{"compound": "shorted Hf₀.₅Zr₀.₅O₂-based FeCAP (Pca21 phase, (111) orientation) with Ir(111) electrodes", "system": "6 cation planes thick, ordered alloy, fcc Ir strained to fit the film, abrupt single-domain model, polarization counted from cubic fluorite, with 1/2 O removed and 1/2 N added for each outermost cation at its top interface, polarized toward the top interface, at the interface that the polarization points away from", "method": "r2SCAN+rVV10", "remark": "not checked against measurements", "O(film)–Ir(electrode) contacts per unit interface area [per nm²]": 8.8, "minimum d(O–Ir) across the interface (film O, electrode Ir) [Å]": 1.98, "average O(film)–Ir(electrode) contact distance [Å]": 2.18, "Hf(film)–Ir(electrode) contacts per unit interface area [per nm²]": 15.5, "minimum d(Hf–Ir) across the interface (film Hf, electrode Ir) [Å]": 2.98, "average Hf(film)–Ir(electrode) contact distance [Å]": 3.45}